We ran PET-MAD-S 1.6+D3(BJ) (machine-learned potential) on GaAlAsSb (space group Pmc21) and found that its lowest optical phonon at the zone centre (negative if imaginary) is 55.54 cm⁻¹.
When BaMgZnGa2 (space group I-4m2) is calculated with GGA-PBEsol, the density of states within about 0.2 eV of the Fermi level is 0.457 states/eV per atom, the shear modulus (Hill average) is 32.54 GPa, the Young's modulus (Hill average) is 79.34 GPa, the elastic constant C11 is 90.94 GPa, the elastic constant C12 is 19.38 GPa and the elastic constant C13 is 31.22 GPa.
We ran GGA-PBEsol on NaBeP (space group P63/mmc) and found that its formation energy is -0.45 eV per atom.
When Li2AuI (space group Fm-3m) is calculated with rSCAN, the formation energy is -0.64 eV per atom.
When Sr3InO (space group Pm-3m) is calculated with HSE06, the formation energy is -1.35 eV per atom.
We ran r²SCAN on InGaAl4N3P3 (space group Cm) and found that its calculated smallest direct gap is 0.757 eV.
We ran LDA on PbCd3Se2Te2 (space group Amm2) and found that its volume is 30.7 Å³ per atom.
We ran LDA on RbLiSe (space group P4/nmm) and found that its formation energy is -1.25 eV per atom.
We ran SCAN0 on LiAgTe (space group F-43m) and found that its calculated band gap is 2.02 eV.
We ran PBEsol+DMFT on TiGe3C4 (space group R3m) and found that its calculated band gap is 1.01 eV.
We ran r²SCAN on Nb4Ni4SiGe3 (space group I4mm) (+1.5% [110] uniaxial strain) and found that its lowest optical phonon at the zone centre (negative if imaginary) is 105.6 cm⁻¹.
When Sb4SeS (space group P-1) is calculated with rVV10, the bulk modulus is 19 GPa.